First-principles data

crystal & space group & system & functional & remark & result \\
\hline
(110) surface of molybdenum with a 2×1 superstructure of oxygen in threefold hollows at half-monolayer coverage & - & F atom (bonded to Hf, and to Mo of the surface; one of 2 alike) of intact adsorbed HfF4, surface concentration Γ = 0.89 nm⁻² & RPBE ΔSCF on r2SCAN+rVV10 geometries & its lab check passed, but had no case like this & core-level F 1s binding energy (from the Fermi level, calibrated to one measured line) 684.51 eV \\
TiC (100), bare & - & reaction MoF6 → MoF4* + F* + F* (in which further bonds part too), surface cell area 1.21 nm² & RPBE//r2SCAN+rVV10 & not checked against measurements; other bonds change too & reaction energy (from the separated reactants to the adsorbed products, with the surface annealed) -2.21 eV \\
non-crystalline HfO$_{2}$ carrying 6.7 fluorine atoms per nm² of surface & - & C atom (bonded to 3 H and N; one of 2 alike) of intact adsorbed SiMe3(NMe2), surface concentration Γ = 0.84 nm⁻² & HSE06 ΔSCF on r2SCAN+rVV10 geometries & not checked against measurements; one small patch, and a learned potential made the glass; the surface is metastable, as it has a lower form & core-level C 1s binding-energy shift (relative to C bonded to 3 H and N in gaseous SiMe3(NMe2)) 0.27 eV \\
the gas-phase ion-pair formation e⁻ + TiF4(OMe2) → TiF4⁻ + Me2O⁺ + e⁻ & - & - & r2SCAN-D4//ωB97X-D3(BJ) & not checked against measurements & thermochemical threshold energy at 0 K 8.96 eV \\
a-InGaZnO$_{4}$ & - & O atom (neighbours Ga at 1.85 Å (which has 4 O), Ga at 1.95 Å (5 O), In at 2.11 Å (4 O); 2.51 Å from the defect) at an O vacancy (charge +1; the missing O was bonded to 3 In and 1 Ga; nearest metals In at 2.1 Å, In at 2.2 Å, In at 2.3 Å, Ga at 2.3 Å and Ga at 3.3 Å) & r2SCAN & not checked against measurements; a learned potential made the glass; it may ionize in a larger cell; this form is never the stable one in HSE06 & isotropic ¹⁷O hyperfine coupling -63.3 MHz; principal ¹⁷O hyperfine value (smallest in size) -57.1 MHz; principal ¹⁷O hyperfine value (middle in size) -57.1 MHz; principal ¹⁷O hyperfine value (largest in size) -75.7 MHz \\
gaseous ReOF2 & - & name: difluorooxorhenium & binary-encounter-Bethe (BEB) theory on Hartree-Fock orbitals with an ωB97M-V threshold & not checked against measurements; Hartree-Fock's electronic state may differ from DFT's & electron-impact ionization rate coefficient (Maxwellian electrons, kT = 2 eV) 9e-17 m³/s; electron-impact ionization rate coefficient (Maxwellian electrons, kT = 3 eV) 7.8e-16 m³/s; electron-impact ionization rate coefficient (Maxwellian electrons, kT = 5 eV) 5.8e-15 m³/s; electron-impact ionization rate coefficient (Maxwellian electrons, kT = 10 eV) 3.6e-14 m³/s \\
L12 Pd$_{3}$Sc & Pm-3m, cubic & relaxed using the r2SCAN functional & r2SCAN & - & ballistic conductance per area (across the (001) plane) 0.580 ×10¹⁵ S/m²; ballistic conductance per area (across the (110) plane) 0.628 ×10¹⁵ S/m²; ballistic conductance per area (across the (111) plane) 0.660 ×10¹⁵ S/m² \\
clean Ru(0001) & - & reaction C3H7O* → C3H6O + H* at a full inhibitor layer of isopropanol (bound by iPrOH → C3H7O* + ½ H2; 3.8 per nm²), surface cell area 1.57 nm² & transition-state theory on optB88-vdW//r2SCAN+rVV10 & r2SCAN+rVV10 missed its lab check on layers' densities and losses; a higher saddle may lie on the way & Arrhenius activation energy of the forward reaction (250 °C) 0.76 eV; log10 of the rate constant of the forward reaction in s⁻¹ (250 °C) 5.9; log10 of the reverse rate constant in s⁻¹ (250 °C) 5.6 \\
alpha-Al2O3 & R-3c & Cr on Al's site & r2SCAN with HSE06 band edges & less sure for a partly filled d or f shell; the carriers may be the host's own; a charge may not be stable; the host's gap may be too narrow; this method missed its lab check & transition level above valence band (+2/+1) 0.86 eV; transition level below conduction band (+2/+1) 7.25 eV \\
Si dangling bond back-bonded to three O atoms near the Si(111)/SiO$_{2}$ interface, model 2 & - & 1.2 Å into the a-SiO$_{2}$ from interface 1 & HSE06 & one site in one model & net spin moment (charge state +1) 0.00 μB; length of the Si atom's shortest bond, to O (charge state +1) 1.579 Å; intrinsic atomic orbital (IAO) charge of the Si atom (charge state +1) 1.82 e \\
Si0.5Ge0.5(100)-(2×1), with one H on each dimer atom & - & Ru atom (in C12H15Ru; bonded to H and 7 C, and to Si of the surface) of reacted (benzene)(1,3-cyclohexadiene)ruthenium (turned into C12H15Ru (with H from the slab, on Si)), coverage 0.82 per nm² & HSE06 ΔSCF on r2SCAN+rVV10 geometries & its lab check passed, but had no case like this; one random arrangement of the alloy; its calibration, in a metal, may not carry over; other products may be lower; less sure for a transition metal in a compound & core-level Ru 3d5/2 binding energy (from the vacuum level of the adsorbate-free surface, calibrated to one measured line) 284.59 eV \\
5-layer stack of WS2 in AbA CaC AbA BaB AcA stacking & - & sites labeled bottom to top, uppercase for anions and lowercase for cations & LDA & not checked against measurements & spacing between the facing atomic planes of layers 1 and 2 (from the bottom) 2.940 Å; spacing between the facing atomic planes of layers 2 and 3 (from the bottom) 2.945 Å; spacing between the facing atomic planes of layers 3 and 4 (from the bottom) 2.948 Å; spacing between the facing atomic planes of layers 4 and 5 (from the bottom) 2.939 Å \\
vapor-phase SiH$_{2}$ insertion into a bond of Ti(CH$_{3}$)Cl$_{3}$ producing Ti(SiH$_{2}$Cl)(CH$_{3}$)Cl$_{2}$ & - & - & ωB97X-D3(BJ) & - & transition-state entropy at 298 K and 1 bar (relative to the separated reactants, singlet path, step 2 of 2) -156.5 J/(mol K); zero-point contribution to the transition-state enthalpy (relative to the separated reactants, singlet path, step 2 of 2) 12.7 kJ/mol \\
hafnon (hafnium silicate) & - & N at the O position (NO), charge +3, spin 1, about C1 symmetry, nucleus: Si with 4 O at 1.58 to 1.77 Å, 2.4 Å from the atom with the most spin & DD-PBE0 on HSE06 geometries & this charge is never the stable one; a lower, rearranged state exists; the isotropic part lacks core polarization & isotropic ²⁹Si hyperfine coupling a -20.6 MHz; axial ²⁹Si hyperfine coupling b (A∥ = a + 2b) -2.32 MHz \\
gaseous MnH(CO)5 & - & name: pentacarbonylhydridomanganese & ωB97M-V//ωB97X-D3(BJ) & not checked against measurements; the double hybrid and the other functionals disagree & vertical ionization energy 8.67 eV \\
amorphous Si3N4 with 4.3 NH2 and 4.3 NH per nm² & - & MoO2Cl2 adsorbed on a full inhibitor layer of 1,2,4-triazole (bound by triazole + NH2* → C2H2N3* + NH3; 3.4 per nm²), less one molecule per cell,, 1.16 nm² cell, gas at 10 Pa & transition-state theory on r2SCAN+rVV10 & not checked against measurements; one patch of a glass that a learned potential made; the slab has a lower form; with estimated vibrations & log10 of the equilibrium fractional coverage by the intact molecule, ignoring reactions (400 °C) -3.0 \\
gallium arsenide & F-43m, cubic & under uniaxial tension along [221], all other stress components relaxed & r2SCAN & - & true tensile stress (at 15% tensile strain) 12.7 GPa; true tensile stress (at 17.5% tensile strain) 13.1 GPa; true tensile stress (at 20% tensile strain) 12.8 GPa \\
GaN(10-10), with one OH on each top Ga and one H on each top N & - & etch step *Ga + *OH + HF(g) + HF(g) → *Ga-F + HF(g) + H2O(g) (HF turning OH into H2O, with a second HF as the proton's relay), 0.99 nm² cell & rev-vdW-DF2//r2SCAN+rVV10 & not checked against measurements; a higher saddle may lie on the way; the saddle covers only a later part of the step & activation barrier (from the start of the path) 0.16 eV; transition-state energy (relative to the separated reactants) -1.25 eV; overall barrier (largest rise from any state to a later one, desorption included) 1.19 eV \\
Cr(CO)6 adsorbed on bare CoSi2(111), ending in a Si-Co-Si trilayer & - & coverage 0.91 per nm², intact & r2SCAN+rVV10 & - & deformation energy of the surface 0.00 eV; deformation energy of the adsorbate 0.01 eV; interaction energy of the deformed adsorbate and surface -0.40 eV; nonlocal dispersion term of the adsorption energy -0.33 eV \\
OH-terminated amorphous SiO$_{2}$ (4.1 OH nm⁻²) & - & reaction O-H* + SiH(NMe2)3 → O-SiH(NMe2)2* + HNMe2 (SiH(NMe2)3 = tris(dimethylamino)silane) at a full inhibitor layer of (dimethylamino)trimethylsilane (bound by SiMe3(NMe2) + H* → SiC3H9* + C2H7N; 2.8 per nm²), surface cell area 1.45 nm² & r2SCAN+rVV10 & not checked against measurements; one patch of a glass that a learned potential made; the by-product is still bonded; the slab has a lower form & reaction energy (from the separated reactants to an intermediate that still holds the by-product) 1.29 eV \\
gas-phase reaction GaBr3(NCMe) → GaBr3 + MeCN & - & NCMe: acetonitrile & CCSD(T)//PBE0-D3(BJ) & - & bond dissociation enthalpy at 298 K 78.4 kJ/mol \\
V_O–N complex near the a-Al$_{2}$O$_{3}$/a-InGa$_{3}$Zn$_{2}$O$_{8}$ interface & - & 1.2 Å into the a-Al$_{2}$O$_{3}$ from interface 1 & HISS & one site in one model; a nearby site is lower; a lower state of another sort isn't counted; includes a wider rearrangement of the stack; a lower structure may be missing; not checked against measurements & binding energy (positive if bound) relative to a free N atom (charge +2 before and after) 2.06 eV; binding energy (positive if bound) relative to a free N atom (Fermi level at the VBM of amorphous InGa3Zn2O8) 3.81 eV; binding energy (positive if bound) relative to a free N atom (Fermi level at mid-gap of amorphous InGa3Zn2O8) 2.06 eV \\
a free-standing (101) film of 5 cation layers cut from tetragonal (P42/nmc) Hf0.5Zr0.5O2 & - & indexed on a 3.6 × 3.6 × 5.2 Å cell, Hf and Zr in alternate planes, with 1 HCl taken up on each face per 45 Å² cell & LDA on r2SCAN+rVV10 geometries & not checked against measurements & surface energy (mean of both faces, relative to the crystal and free HCl at 0 K) 0.7 J/m²; energy relative to the bulk monoclinic (P21/c) phase and free HCl at 0 K 269.5 meV per cation; energy of the crystal that it was cut from relative to the bulk monoclinic (P21/c) phase 84.7 meV per cation; energy change from the bare film (per HCl taken up, negative if favorable) -2.214 eV \\
otherwise H-covered 4H-SiC(0001) with bilayer steps & - & reaction SiH3* + H* → SiH2* + H2(g) (elimination from an adsorbed fragment; the group's H leaves with the other site's H, and its Si atom bonds to that site) at two neighbouring atoms of a step's edge (C-SiH3 and C-H), 2.62 nm² cell & r2SCAN+rVV10 & - & length of the new Si-C bond in the product 1.98 Å \\